At the PBE0-D3(BJ) level, the gas-phase reaction AlMe2(Me-amd) → AlMe2 + Me-amd (Me-amd: N,N'-dimethylacetamidinato) shows a r$_{min}$(Al–N), leaving ligand, reactant of 1.939 angstrom, an upper end of the range of Al–N distances to the leaving ligand in the optimized reactant structure of 1.943 angstrom, a total bond order to the leaving ligand (Wiberg-Mayer analysis) of 0.98, a q$_{Bader}$(LG), reactant (LG = leaving group) of -0.83 e and a vertical bond dissociation energy, electronic energy only of 524 kJ mol⁻¹.